DFT results

1. HfVSe2S2 (space group P-3m1), 2 + 2 superlattice: r2SCAN+rVV10 (remark: doubtful: it includes the strain energy of another functional's geometry) formation energy -1.2 eV per atom